First-principles data

| Compound | Symmetry | System | Theory | Remark | Result |
|---|---|---|---|---|---|
| SrTeSe2 | Pm, no. 6 | - | r2SCAN+rVV10 | - | fraction of daylight transmitted by a 10-nm-thick film 59 % |
| Ba6AgBi2I3 | C2/m, no. 12 | - | r2SCAN+rVV10 | - | cell volume per atom 44.5 Å^3/atom |
| V2Pd6Au | C2/m, no. 12 | - | DFT-r2SCAN | - | V_zz(Au) -16.8 ×10²¹ V/m²; η of the EFG at Au 0.29 |
| ZnInGaTe2Se2 | C2, no. 5 | - | r2SCAN+rVV10 | - | root mean square displacement (RMSD) of Ga along the crystallographic a axis at 298 K 0.111 Å; u_rms(Ga) along b at 298 K 0.106 Å; rms vibrational amplitude of gallium in the c direction at 298 K 0.121 Å; root mean square displacement (RMSD) of Te along the crystallographic a axis at 298 K 0.110 Å; u_rms(Te) along b at 298 K 0.114 Å; rms vibrational amplitude of tellurium in the c direction at 298 K 0.110 Å |
| CaAuZn3 | Cmcm, no. 63 | Mössbauer hyperfine parameters of 197Au | DFT-r2SCAN | - | quadrupole splitting ΔE_Q of Au -1.27 mm/s; V_zz(Au) -11.8 ×10²¹ V/m²; η of the EFG at Au 0.28 |
| MgPt2AuO6 | Cmmm, no. 65 | Mössbauer hyperfine parameters of 197Au | DFT-r2SCAN | - | quadrupole splitting ΔE_Q of Au 3.54 mm/s; V_zz(Au) 33.0 ×10²¹ V/m²; η of the EFG at Au 0.26 |
| VMnCoGe | F-43m, no. 216 | - | r2SCAN+SOC | - | orbital moment μ_L of Mn for spins parallel to the c axis 0.007 μ_B; Mn orbital magnetic moment (spin quantization axis along a) 0.011 μ_B |
| ordered Sn0.5Ge0.5O2 | I4_1md, no. 109 | Sb replacing Ge (Sb_Ge), in the growth that favours it most | r2SCAN with HSE06 band edges | further charges may be stable | defect formation energy at the valence band maximum (q = 0) 0.40 eV |
| α-P3N5 | C2/c, no. 15 | negative charge carriers (e⁻) | r2SCAN+SOC | - | Seebeck coefficient α for a doping density of 1e+18/cm³ at 900 K -725 μV/K |
| La2Os2Ge2C | C2/m | - | DFT-r2SCAN | - | V_zz(Os) -13.3 ×10²¹ V/m²; η of the EFG at Os 0.41 |
| Sc3OsZn2 | Cmmm, no. 65 | Mössbauer hyperfine parameters of 189Os | DFT-r2SCAN | - | electric quadrupole interaction parameter eQV_zz for osmium -9.58 mm/s; V_zz(Os) -13.4 ×10²¹ V/m²; η of the EFG at Os 0.87 |
| RbRuS2 | C2/c, no. 15 | - | r2SCAN+rVV10 shifted to the HSE06 gap | - | linear absorption coefficient (direct transitions, 589 nm) 17 per μm |